Compound	Space group	Case	Method	Remark	Result
Bi2O2ClBr	-	sheet, -1% biaxial strain in its plane	HSE06	doubtful	electron affinity (EA) 4.44 eV
Pd₉AgBi₂	P4/mmm	under 8 GPa	r2SCAN-L	-	density of states within about 0.4 eV of the Fermi energy 0.604 states/eV per atom
TiMo₂TaSi₄	Pmm2	(100)-plane biaxial strain: +1.2%	AM05	doubtful	density of states within about 0.2 eV of the Fermi energy 0.446 states/eV per atom
Cd₃MgSe₄	R3m	-	HSE06	-	B_0 50 GPa
6H-zinc monosulfide	-	(101̄0)-plane biaxial strain: -2%	Stillinger-Weber (force field)	-	strain energy 5.704 meV atom⁻¹; avg. in-plane stress (+ = tension) -2.530 GPa
Pt2Mg3	P-3m1	-	PBEsol	-	B_0 93 GPa
Mg₃HgZn₄Se₈	P3m1	(0001)-plane biaxial strain: -2%	BEEF-vdW	-	computed VBM–CBM gap 0.52 eV
BaCd₂Al	Cmcm	-	BEEF-vdW	-	computed VBM–CBM gap 0.00 eV